Calculated properties

Q: What does HSE06 give for the N_Ga defect in wurtzite gallium(III) nitride (P6_3mc, hexagonal) (charge -2, spin 1, about C1 symmetry, nucleus: Ga with 4 N at 1.91 to 1.93 Å, 2.69 Å from the atom with the most spin) (remark: the state is in doubt; the ground state is unsure)?
A: The C_Q(⁶⁹Ga) is 19.1 MHz, the EFG asymmetry (V_xx − V_yy)/V_zz is 0.63, the net spin within the atom's Voronoi cell is 0.045 electrons, the atomic s spin population ρ_s (PAW sphere) is 0.016 electrons, the p-orbital spin population in the atom's PAW sphere is 0.032 electrons and the d-orbital spin population in the atom's PAW sphere is 0.011 electrons.